First-principles data

rev-vdW-DF2 run on arsenopyrite-type RhP2 [P2_1/c] (remark: doubtful: it includes the strain energy of another functional's geometry) finished: formation energy = -0.68 eV per atom
r2SCAN+D3(BJ)-ATM run on Ag2Cu7Al3 [Imm2] finished: formation energy = -0.11 eV per atom
r²SCAN run on BaPdP [P6_3/mmc] finished: formation energy = -1.08 eV per atom
HSE run on TaNi3 [P6_3/mmc] (remark: doubtful: it includes the strain energy of another functional's geometry) finished: formation energy = -0.27 eV per atom
MACE-MPA-0 (machine-learned potential) run on La4Hf2TiO12 [R-3] finished: formation energy = -3.61 eV per atom
DFT-LDA run on Li2TlAsSe4 [I-42m] finished: formation energy = -0.56 eV per atom
GGA-PBEsol run on AgTeCl5F [I4mm] finished: formation energy = -0.72 eV per atom
HSE run on Hg3ZnSeTe3 [Pmm2] finished: formation energy = -0.36 eV per atom
OFR2 run on Ta6CN5 [Amm2] (remark: doubtful: it includes the strain energy of another functional's geometry) finished: formation energy = -1.24 eV per atom
r²SCAN run on Ga6P5Sb [Cm] finished: formation energy = -0.30 eV per atom
r²SCAN run on Ba3Au8Sn3 [C2/m] finished: formation energy = -0.60 eV per atom
GGA-PBEsol run on Sr2Co3O5 [Immm] finished: formation energy = -1.59 eV per atom
GGA-PBEsol run on VNiGe [Pnma] finished: formation energy = -0.40 eV per atom
TPSS run on Ag3Al2GaS6 [P31m] finished: formation energy = -0.60 eV per atom
HSE run on Sr3Au2Sn4 [C2/m] finished: formation energy = -0.65 eV per atom
optB88-vdW run on Cr2AsPS8 [Cm] (remark: doubtful: it includes the strain energy of another functional's geometry) finished: formation energy = -0.53 eV per atom
SevenNet-0 (machine-learned potential) run on Zr2PtGe2 [C2/m] finished: formation energy = -0.90 eV per atom
r2SCAN+D3(BJ) run on Ca2PbI6 [P-31m], isolated sheet, thickness 1 layer finished: formation energy = -1.68 eV per atom
BEEF-vdW run on Tl2ZnSnSe4 [I-42m] (remark: doubtful: it includes the strain energy of another functional's geometry) finished: formation energy = -0.49 eV per atom
MACE-MPA-0 (machine-learned potential) run on Cu2Ru3O8 [C2/m] (remark: doubtful: it relaxed to a cell whose proportions differ from the given one's by over 8%) finished: formation energy = -0.93 eV per atom
HSE06+D3(BJ) run on ZrPt4S5Se5 [Cm] finished: formation energy = -0.72 eV per atom
GGA-PBEsol run on Ti2Al [Pnma] finished: formation energy = -0.31 eV per atom
WC run on Hf3Zn2 [P4/mmm] (remark: doubtful: it includes the strain energy of another functional's geometry) finished: formation energy = -0.15 eV per atom
GGA-PBEsol run on Zn2AgF5 [Cmcm] finished: formation energy = -1.91 eV per atom